Calculated properties

- Ag₅Sr (P6/mmm): DFT-r2SCAN mean Bader charge on strontium atoms 1.44 e, mean Bader charge on silver atoms -0.29 e